Computed values

## monoclinic V3Si2O8 [Pc]
r2SCAN+U and HSE06 results
remark: signs depend on the cell's orientation
piezoelectric strain coefficient (d11): -5.5 pC/N
piezoelectric strain coefficient (d12): 2.4 pC/N
piezoelectric strain coefficient (d13): 3.4 pC/N
piezoelectric strain coefficient (d15): -7.6 pC/N
piezoelectric strain coefficient (d24): -2.7 pC/N
piezoelectric strain coefficient (d26): -2.1 pC/N